At the r²SCAN level, Pd6Cu2Ga in Fmmm shows a 4p-projected electron count per Ga site in the occupied bands of 2.1 and a DOS-weighted average of E − EF over occupied Ga 4p states of -4.04 eV.
At the r2SCAN+rVV10 level, Ag2PdBr4 in Cmce shows a 4d-projected electron count per Ag site in the occupied bands of 9.9, a VBM-referenced center of mass of the occupied Ag 4d partial DOS of -2.81 eV, a 4d-projected electron count per Pd site in the occupied bands of 8.9, a VBM-referenced center of mass of the occupied Pd 4d partial DOS of -2.48 eV, a 4p-projected electron count per Br site in the occupied bands of 5.4 and a VBM-referenced center of mass of the occupied Br 4p partial DOS of -3.35 eV.
At the r²SCAN level, HfSe in P63/mmc shows a 5d-projected electron count per Hf site in the occupied bands of 3.3, a DOS-weighted average of E − EF over occupied Hf 5d states of -3.38 eV, a 4p-projected electron count per Se site in the occupied bands of 4.4 and a DOS-weighted average of E − EF over occupied Se 4p states of -5.54 eV.
According to r2SCAN+U, Zn4Mn5Te3O18 in C2/c has a 5p-projected electron count per Te site in the occupied bands of 1.2, a VBM-referenced center of mass of the occupied Te 5p partial DOS of -6.89 eV, a 2p-projected electron count per O site in the occupied bands of 5.2 and a VBM-referenced center of mass of the occupied O 2p partial DOS of -4.04 eV.
According to r2SCAN+U, Ce3UO8 in R-3m has a 5d-projected electron count per Ce site in the occupied bands of 1.3, a DOS-weighted average of E − EF over occupied Ce 5d states of -4.67 eV, a 4f-projected electron count per Ce site in the occupied bands of 0.9, a DOS-weighted average of E − EF over occupied Ce 4f states of -2.13 eV, a 6d-projected electron count per U site in the occupied bands of 1.5 and a DOS-weighted average of E − EF over occupied U 6d states of -5.47 eV.
According to r2SCAN+U+rVV10, GeV2I6 in C2/m has a 4s-projected electron count per Ge site in the occupied bands of 2.0, a VBM-referenced center of mass of the occupied Ge 4s partial DOS of -6.94 eV, a 4p-projected electron count per Ge site in the occupied bands of 1.9, a 3d-projected electron count per V site in the occupied bands of 3.7, a VBM-referenced center of mass of the occupied V 3d partial DOS of -1.22 eV and a 5p-projected electron count per I site in the occupied bands of 5.3.
At the r²SCAN level, Sr3Ga2Ge2 in Immm shows a 4s-projected electron count per Ga site in the occupied bands of 1.2, a DOS-weighted average of E − EF over occupied Ga 4s states of -6.86 eV, a 4p-projected electron count per Ga site in the occupied bands of 2.6, a DOS-weighted average of E − EF over occupied Ga 4p states of -2.80 eV, a 4s-projected electron count per Ge site in the occupied bands of 1.5 and a DOS-weighted average of E − EF over occupied Ge 4s states of -8.37 eV.
At the r²SCAN level, Ta4GaSi in P4/mcc shows a 3p-projected electron count per Si site in the occupied bands of 2.9 and a DOS-weighted average of E − EF over occupied Si 3p states of -4.48 eV.
At the r²SCAN level, Zr3Pt3ZnAl2 in Amm2 shows a 4d-projected electron count per Zr site in the occupied bands of 3.0, a DOS-weighted average of E − EF over occupied Zr 4d states of -2.65 eV, a 5d-projected electron count per Pt site in the occupied bands of 8.9, a DOS-weighted average of E − EF over occupied Pt 5d states of -4.20 eV, a 3d-projected electron count per Zn site in the occupied bands of 9.9 and a DOS-weighted average of E − EF over occupied Zn 3d states of -7.31 eV.
At the r²SCAN level, Ca6In5Bi in Cmmm shows a 5s-projected electron count per In site in the occupied bands of 1.6, a DOS-weighted average of E − EF over occupied In 5s states of -5.33 eV, a 5p-projected electron count per In site in the occupied bands of 2.7, a DOS-weighted average of E − EF over occupied In 5p states of -1.67 eV, a 6s-projected electron count per Bi site in the occupied bands of 1.8 and a DOS-weighted average of E − EF over occupied Bi 6s states of -11.05 eV.
According to r²SCAN, cubic carnegieite NaAlSiO4 has a 3p-projected electron count per Al site in the occupied bands of 0.7, a VBM-referenced center of mass of the occupied Al 3p partial DOS of -3.28 eV, a 3p-projected electron count per Si site in the occupied bands of 0.9, a VBM-referenced center of mass of the occupied Si 3p partial DOS of -3.77 eV, a 2p-projected electron count per O site in the occupied bands of 5.2 and a VBM-referenced center of mass of the occupied O 2p partial DOS of -2.15 eV.
At the r²SCAN level, Ca3Pd6Sn5 in Pmmn shows a 4d-projected electron count per Pd site in the occupied bands of 9.4, a DOS-weighted average of E − EF over occupied Pd 4d states of -3.12 eV, a 5s-projected electron count per Sn site in the occupied bands of 1.5, a DOS-weighted average of E − EF over occupied Sn 5s states of -7.55 eV, a 5p-projected electron count per Sn site in the occupied bands of 3.0 and a DOS-weighted average of E − EF over occupied Sn 5p states of -2.93 eV.
According to r²SCAN, KCu3F8 in C2/m has a 3p-projected electron count per K site in the occupied bands of 6.0, a VBM-referenced center of mass of the occupied K 3p partial DOS of -10.50 eV, a 3d-projected electron count per Cu site in the occupied bands of 9.0, a VBM-referenced center of mass of the occupied Cu 3d partial DOS of -2.55 eV, a 2p-projected electron count per F site in the occupied bands of 5.7 and a VBM-referenced center of mass of the occupied F 2p partial DOS of -3.50 eV.
At the r²SCAN level, IrTlPbH6 in P3m1 shows a 6s-projected electron count per Pb site in the occupied bands of 1.9, a VBM-referenced center of mass of the occupied Pb 6s partial DOS of -6.39 eV, a 6p-projected electron count per Pb site in the occupied bands of 1.6, a VBM-referenced center of mass of the occupied Pb 6p partial DOS of -2.95 eV, a 1s-projected electron count per H site in the occupied bands of 1.1 and a VBM-referenced center of mass of the occupied H 1s partial DOS of -3.21 eV.
At the r²SCAN level, Ni3Cu2Si2 in R-3m shows a 3d-projected electron count per Ni site in the occupied bands of 8.9, a DOS-weighted average of E − EF over occupied Ni 3d states of -2.39 eV, a 3d-projected electron count per Cu site in the occupied bands of 9.7, a DOS-weighted average of E − EF over occupied Cu 3d states of -3.09 eV, a 3p-projected electron count per Si site in the occupied bands of 3.2 and a DOS-weighted average of E − EF over occupied Si 3p states of -4.60 eV.
At the r²SCAN level, Na5AgS3 in C2/c shows a 4d-projected electron count per Ag site in the occupied bands of 9.9, a VBM-referenced center of mass of the occupied Ag 4d partial DOS of -2.66 eV, a 3p-projected electron count per S site in the occupied bands of 5.3 and a VBM-referenced center of mass of the occupied S 3p partial DOS of -1.27 eV.